First-principles data

| Crystal | System | Theory | Remark | Result |
|---|---|---|---|---|
| amorphous Ga2O3 | Ga atom (bonded to 5 O; 2.67 Å from the defect) at an O vacancy (charge +2; the missing O was bonded to 3 Ga; nearest metals Ga at 2.2 Å, Ga at 2.4 Å, Ga at 2.7 Å, Ga at 3.4 Å and Ga at 3.5 Å) | HSE06 on r2SCAN geometries | such values missed their lab check; a learned potential made the glass | C_Q(⁷¹Ga) 19.9 MHz |
| low-density amorphous structure of InGaZnO4 at 5.53 grams per cubic centimetre | Ga atom (bonded to 5 O; 2.67 Å from the defect) at interstitial H (charge -1; as H on metal; nearest metals Zn at 1.7 Å, Zn at 1.9 Å, Zn at 2.1 Å, Ga at 2.7 Å and Zn at 2.7 Å) | LAK on r2SCAN geometries | such values missed their lab check; a learned potential made the glass; usually not the lowest form at this charge | C_Q(⁷¹Ga) -7.8 MHz |
| a-InGaZnO (In:Ga:Zn = 1:3:2) | Ga atom (bonded to 5 O at 1.90 to 2.07 Å), defect-free, quenched sample 1 | r2SCAN with semicore states | such values missed their lab check; a learned potential made the glass | C_Q(⁷¹Ga) 21.4 MHz |
| amorphous In-Ga-Zn oxide (In:Ga:Zn = 1:2:1) | Ga atom (bonded to 4 O; 3.34 Å from the defect) at an O vacancy (charge +2; the missing O was bonded to 1 In and 2 Ga; nearest metals In at 1.8 Å, Ga at 2.1 Å, Ga at 2.9 Å, Zn at 3.2 Å and Ga at 3.3 Å) | LAK on r2SCAN geometries | such values missed their lab check; a learned potential made the glass | C_Q(⁷¹Ga) 26.9 MHz |
| amorphous Ga-Zn-O with Ga:Zn = 5:1 | Ga atom (bonded to 5 O at 1.89 to 1.95 Å), defect-free, quenched sample 1 | r²SCAN | such values missed their lab check; a learned potential made the glass | C_Q(⁷¹Ga) 15.5 MHz; quadrupole asymmetry parameter η 0.31 |
| a-InGaZnO (In:Ga:Zn = 3:1:2) | Ga atom (with a share of the trapped electrons; neighbours O at 1.86, 1.88 and 1.97 Å; nearest metal In at 2.59 Å; 2.98 Å from the defect) at an O vacancy holding one H (charge -1; as H on metal; the missing O was bonded to 2 In and 1 Ga; nearest metals In at 2.0 Å, In at 2.3 Å, Ga at 2.4 Å, Ga at 3.0 Å and Zn at 3.5 Å) | r²SCAN | such values missed their lab check; a learned potential made the glass; metals trap two of the electrons, and in HSE06 such forms are almost never as stable as charge +1; the sign means little, as η is near 1 | C_Q(⁷¹Ga) 16.5 MHz; quadrupole asymmetry parameter η 0.98 |
| a-InGaZnO (In:Ga:Zn = 1:1:4) | Ga atom (bonded to 4 O; 3.86 Å from the defect) at an O vacancy (charge +2; the missing O was bonded to 1 In and 3 Zn; nearest metals Zn at 1.9 Å, Zn at 2.1 Å, In at 2.2 Å, Zn at 2.5 Å and Zn at 3.6 Å) | LAK on r2SCAN geometries | such values missed their lab check; a learned potential made the glass | C_Q(⁷¹Ga) -18.7 MHz |
| a-InGaZnO (In:Ga:Zn = 2:1:1) | Ga atom (bonded to 4 O; 3.75 Å from the defect) at an O vacancy holding two H (charge 0; as two H on metals; the missing O was bonded to 4 In; nearest metals In at 1.9 Å, In at 2.4 Å, In at 2.6 Å, In at 3.5 Å and In at 3.6 Å) | LAK on r2SCAN geometries | such values missed their lab check; a learned potential made the glass; includes a lasting rearrangement of the glass | C_Q(⁷¹Ga) 21.6 MHz |
| amorphous In-Ga oxide (In:Ga = 3:1) | Ga atom (bonded to 4 O; 2.78 Å from the defect) at interstitial H (charge -1; as H on metal; nearest metals In at 1.8 Å, In at 2.0 Å, Ga at 2.8 Å, In at 3.0 Å and Ga at 3.1 Å) | LAK on r2SCAN geometries | such values missed their lab check; a learned potential made the glass; usually not the lowest form at this charge; the sign means little, as η is near 1 | C_Q(⁷¹Ga) 19.3 MHz |
| a-InGaZnO (In:Ga:Zn = 2:3:1) | Ga atom (bonded to 5 O at 1.85 to 2.15 Å), defect-free, quenched sample 2 | LAK on r2SCAN geometries | such values missed their lab check; a learned potential made the glass | C_Q(⁷¹Ga) -20.2 MHz |
| amorphous Ga-Zn-O with Ga:Zn = 2:1 | Ga atom (bonded to 4 O; 2.91 Å from the defect) at an O vacancy holding one H (charge -1; as H on metal; the missing O was bonded to 2 Ga and 2 Zn; nearest metals Ga at 1.1 Å, Ga at 1.7 Å, Zn at 2.5 Å, Ga at 3.2 Å and Zn at 3.4 Å) | HSE06 on r2SCAN geometries | such values missed their lab check; a learned potential made the glass; metals trap two of the electrons, and in HSE06 such forms are almost never as stable as charge +1; includes a lasting rearrangement of the glass | C_Q(⁷¹Ga) -10.8 MHz |
| amorphous In-Ga-O with In:Ga = 1:5 | Ga atom (bonded to 4 O; 2.52 Å from the defect) at interstitial H (charge -1; as a hydroxyl; nearest metals Ga at 2.5 Å, In at 2.5 Å, Ga at 2.5 Å, Ga at 2.8 Å and In at 2.9 Å) | LAK on r2SCAN geometries | such values missed their lab check; a learned potential made the glass; metals trap two of the electrons, and in HSE06 such forms are almost never as stable as charge +1 | C_Q(⁷¹Ga) 3.8 MHz |
| amorphous In-Ga-O with In:Ga = 1:2 | Ga atom (bonded to 4 O; to 5 O without the defect; 3.67 Å from the defect) at an O vacancy holding two H (charge +2; as one H on metal and a hydroxyl; the missing O was bonded to 4 Ga; nearest metals Ga at 1.8 Å, Ga at 2.0 Å, Ga at 2.2 Å, Ga at 2.2 Å and Ga at 3.3 Å) | HSE06 on r2SCAN geometries | such values missed their lab check; a learned potential made the glass | C_Q(⁷¹Ga) -11.8 MHz |
| a-InGaZnO (In:Ga:Zn = 1:1:2) | Ga atom (bonded to 4 O at 1.83 to 1.88 Å), defect-free, quenched sample 6 | HSE06 on r2SCAN geometries | such values missed their lab check; a learned potential made the glass | C_Q(⁷¹Ga) -11.3 MHz |